Calculations on a short-circuited VN(111)/Ga0.67Sc0.33N(0001)/VN(111) capacitor with a wurtzite film and V-terminated electrodes (8 cation planes thick, ordered alloy with zigzag chains of the rarer cation, rock-salt VN strained to fit the film, single domain, at the interface that the polarization points toward) with r²SCAN+rVV10 (remark: not checked against measurements; an interface reacted; the film reconstructed here) yield a N(film)–V(electrode) contacts per unit interface area of 31.7 per nm², a shortest N(film)–V(electrode) distance of 1.99 Å, a mean separation of film N and electrode V atoms in contact across the interface of 2.03 Å, a Ga(film)–V(electrode) contacts per unit interface area of 14.1 per nm², a shortest Ga(film)–V(electrode) distance of 2.56 Å and a mean separation of film Ga and electrode V atoms in contact across the interface of 2.84 Å.